Task: estimate the LAK result for monoclinic cobalt thiophosphate (CoPS₃) (space group C2/m, #12).
Answer: longitudinal speed of sound 4.38 km/s, transverse speed of sound 2.47 km/s and Debye temperature 249 K

Q: What does optB88-vdW give for cubic ytterbium hexaboride (YbB₆) (space group Pm3̄m, #221)?
A: The longitudinal speed of sound is 6.86 km/s, the transverse speed of sound is 3.82 km/s and the Debye temperature is 538 K.
In experiments on it, the Debye temperature is 450 K (diffraction, x-ray).

Task: estimate the SCAN result for fcc copper.
Answer: longitudinal speed of sound 5.05 km/s, transverse speed of sound 2.52 km/s and Debye temperature 368 K
Measurements on it find a longitudinal speed of sound of 4660 m/s, or 4.66 km/s (ultrasonic), a transverse speed of sound of 2.27 km/s (approximate) and a Debye temperature of 310 K (fcc, X-ray diffraction).

Q: What does r²SCAN+rVV10 give for AlB2-type CrB2 (space group P6/mmm)?
A: The longitudinal speed of sound is 9.78 km/s, the transverse speed of sound is 6.20 km/s and the Debye temperature is 1014 K.
As measured, CrB2 (P6/mmm) has a Debye temperature of 690 K (calorimetric, low temperature, acoustic modes only convention, low-temperature heat capacity).